Calculated properties

Within r2SCAN+rVV10, a two-dimensional structure of monoclinic CoTeI (P2₁/m) (1-layer) is found to have a mean distance to the nearest neighbour of 2.553 Å, a height between the outermost atoms of 3.022 Å, a lattice constant a of 3.732 Å and a lattice constant b of 6.619 Å.
Within HSE06, tetragonal FeNb₂ (I4/mmm) is found to have a density of states within about 0.4 eV of the Fermi level of 0.500 states/eV per atom, a spin polarisation near the Fermi level of 18.94 % and a largest spin moment on one atom of 2.531 μB.